Within rev-vdW-DF2, in-diffusion of C at Ni-terminated δ-Ni2Si(100) (b < a < c, 1.9 × 10¹⁴ cm⁻² C, initial state the most stable surface site, final state the most stable site up to 2.15 Å deep) (remark: not checked against measurements; the highest saddle may be that of a move along the surface) is found to have a ΔE_ZPE (transition state minus initial state) of -0.03 eV.
Within rev-vdW-DF2, inward diffusion of O at the Al/Ir-terminated IrAl(110) surface (the most weakly bound atom of an adsorbed layer of 5.9 O atoms/nm² (3 per cell), with the others left on the surface, from its most stable site on the surface to that up to 2.15 Å deep) (remark: not checked against measurements; rough, as the saddle is mainly a motion of other atoms; the saddle leads to a state with another adatom moved) is found to have a ΔE_ZPE (transition state minus initial state) of -0.02 eV.